Computed values

[SCAN] NbW2CN2 in P-6m2, -2.4% biaxial strain in the (0001) plane, other dimensions held: density of states within about 0.2 eV of the Fermi energy = 0.264 states/eV per atom
[LDA (VWN)] tetragonal LaSb2Y in P4/mmm, #123: density of states within about 0.2 eV of the Fermi energy = 0.131 states/eV per atom
[GFN1-xTB (tight binding)] orthorhombic ordered Ga0.75Al0.25As in Pmm2, #25, -2% biaxial strain in the (100) plane: lowest zone-center optical phonon frequency (negative if imaginary) = 52.45 cm⁻¹
[HSE06+D3(BJ)] rhombohedral LaNaO2 in R-3m, #166, at 10 GPa: calculated direct band gap = 3.828 eV
[PET-OMat-S (machine-learned potential)] RuNbO4 in Cmmm: lowest zone-center optical phonon frequency (negative if imaginary) = -94.17 cm⁻¹
[SevenNet-0 (machine-learned potential)] tetragonal Li2NbSe2 in P-4m2, #115, P-4m2 order with 100% unlike pairs (remark: doubtful: it relaxed to a cell whose proportions differ from the given one's by over 8%): volume = 21.9 Å³ per atom
[PBE] monoclinic AlGa2P4Ti in Pm, #6: density = 3.287 g/cm^3, mean NN distance = 2.394 angstrom, lattice constant a = 6.437 angstrom, lattice parameter b = 3.875 angstrom, c-axis length = 6.848 angstrom, conventional unit cell angle β = 90.11 deg
[r²SCAN] Ti6C5N in P-3m1: calculated bandgap energy = 0.00 eV